formula, space group, method, remark, ΔHf [eV per atom]
tetragonal Ca2CdH6, "I4/mmm, tetragonal", DFT (LDA), -, -0.41
monoclinic AuAg2In4, "C2/m, monoclinic", DFT (r2SCAN), -, -0.12
monoclinic Rb3KCd2Pb2, "Pm, monoclinic", PET-OMAD-S (machine-learned potential), -, -0.15
rhombohedral HfTa2AlC3, "R3m, rhombohedral", DFT (PBEsol), -, -0.50
rhombohedral Pd4In3, "R-3, rhombohedral", DFT (PBEsol), -, -0.53
orthorhombic BaSrCa2Zn2N4, "Amm2, orthorhombic", DFT (PBEsol), -, -0.61
orthorhombic SrAg3, "Pnma, orthorhombic", SOGGA, -, -0.15
orthorhombic Au2Pd3NiIn2, "Amm2, orthorhombic", MS-B86bl, doubtful: it includes the strain energy of another functional's geometry, -0.31
orthorhombic Zr5In, "Cmmm, orthorhombic", MACE-MPA-0 (machine-learned potential), -, -0.15
tetragonal Y2SeO6, "I-42m, tetragonal", DFT (PBEsol), -, -2.36
rhombohedral Al6BAs7, "R3m, rhombohedral", DFT (PBEsol), -, -0.27
trigonal Zn7MgSe7Te, "P3m1, trigonal", OFR2, doubtful: it includes the strain energy of another functional's geometry, -0.77
tetragonal Ti2Mn2Ni2GaAl, "P-4m2, tetragonal", DFT (r2SCAN), -, -0.36
Co2Pt2Cu3, C2/m, hybrid DFT (HSE06), doubtful: it includes the strain energy of another functional's geometry, -0.15
cubic Pb2NbIrO6, "Fm-3m, cubic", hybrid DFT (HSE06), -, -1.58
orthorhombic LiMnAsO, "Pmma, orthorhombic", r²SCAN+rVV10, doubtful: it includes the strain energy of another functional's geometry, -1.35
orthorhombic PdO2F, "C222_1, orthorhombic", RPA@r²SCAN, doubtful: it includes the strain energy of another functional's geometry, -0.39
monoclinic Hf4Pt3Au, "Pm, monoclinic", SevenNet-l3i5 (machine-learned potential), -, -0.99
tetragonal MnFe2Pt9, "P4/mmm, tetragonal", AM05, not the ground state; doubtful: it includes the strain energy of another functional's geometry, -0.21
tetragonal In5GaP2As4, "P4mm, tetragonal", MS0, doubtful: it includes the strain energy of another functional's geometry, 0.03
triclinic CoGa2SSe3, "P1, triclinic", DFT (r2SCAN), not the ground state, -0.65
TiTaNiAl5, P4/mmm, TM, doubtful: it includes the strain energy of another functional's geometry, -0.26
CrMn2Ir, Fm-3m, PET-OMat-S (machine-learned potential), -, -0.13
cubic Rb2NbBr6, "Fm-3m, cubic", PET-MAD-S 1.6 (machine-learned potential), -, -1.63